Simulation summary

Q: What does r²SCAN+D4 give for In2Ga2SSe3 (P3m1)?
A: The computed band gap is 1.13 eV.

Task: estimate the r2SCAN meta-GGA result for Ti4AlC2As (P-6m2) (+1% uniaxial strain along [1-100]).
Answer: computed band gap 0.00 eV

Q: What does DFT-LDA give for CaCu2O2 (I41/amd) (under uniaxial strain of +0.8% in the [110] direction)?
A: The computed band gap is 1.26 eV.

Task: estimate the WC result for Hf2VC3 (I4/mmm).
Answer: computed band gap 0.00 eV

Q: What does HSE06@PBE give for ordered MoSe0.75S1.25 (Cm) (-3.6% (100) biaxial strain)?
A: The computed band gap is 1.48 eV.

Q: What does LAK give for Sn2Ge3Pb3 (P3m1)?
A: The computed band gap is 0.00 eV.

Q: What does DFT-LDA give for FeIrPtNi (P2/m) (remark: not the ground state)?
A: The computed band gap is 0.00 eV.

Q: What does GW (G0W0@PBE) give for Ga2AlAs3 (I-4m2) (+2% (001) biaxial strain)?
A: The computed band gap is 1.07 eV.

In the lab, HfSiO4 (amorphous) shows a band gap of 6.0 eV.
Q: What does revPBE give for hafnium(IV) silicate (C2)?
A: The computed band gap is 4.90 eV.

Task: estimate the DFT (PBEsol) result for Hf2ZrTiO8 (P2/m) (under uniaxial strain of +1.5% in the [001] direction).
Answer: computed band gap 2.32 eV

Task: estimate the HSE06@PBE result for ordered Rb0.5Li0.5F (C2/c) (under uniaxial strain of +1% in the [100] direction).
Answer: computed band gap 8.62 eV

Experiment gives unstrained BN (h-BN, P63/mmc) a band gap of 5.9 eV (approximate).
Q: What does GW (G0W0@PBEsol) give for BN (Fmm2) (-1% uniaxial strain along [001])?
A: The computed band gap is 5.00 eV.

Q: What does DFT-LDA give for Cu2InAlO4 (Imm2) (-2% biaxial strain in the (100) plane)?
A: The computed band gap is 1.13 eV.

Task: estimate the HSE06 hybrid DFT result for a two-dimensional structure of ordered In0.75Ga0.25Te (biaxial in-plane strain ε = -1.5%).
Answer: computed band gap 2.20 eV

Task: estimate the GLLB-SC result for HfSiC2 (P3m1) (-1.5% (0001) biaxial strain).
Answer: computed band gap 1.52 eV

As measured, Ba0.5Sr0.5TiO3 (alloy, Pm-3m) has an optical gap of 3.2 eV (film, spin-coated at 8000 rpm on Si(100), annealed 850 C, reflectance Tauc plot).
Task: estimate the DFT (PBE) result for SrBaTi2O6 (Amm2).
Answer: computed band gap 2.15 eV